DFT results

Calculations on zincblende CdSe with MACE-MPA-0 (machine-learned potential) (remark: without LO-TO splitting) yield a highest optical phonon frequency at Γ of 146 cm⁻¹. Experimentally, it has a zone-centre TO phonon of 169 cm⁻¹ (zincblende, 300 K).
With PBE+U, we obtain for trigonal NaCaVF$_6$ (P$\bar{3}$1c) a formation energy from the elements of -3.55 eV atom⁻¹.
With optB88-vdW, we obtain for rh-In$_2$O$_3$ (remark: doubtful: it includes the strain energy of another functional's geometry) a formation energy from the elements of -1.79 eV atom⁻¹. As measured, it has a formation enthalpy of -925.92 kJ/mol, or -1.9193 eV/atom (α, 298 K).
Calculations on tetragonal TiOF$_2$ (P4/mmm) (at a pressure of 6 GPa) with DFT-PBE (remark: doubtful) yield a m$_h$* (harmonic average over directions) of 0.733 m_0.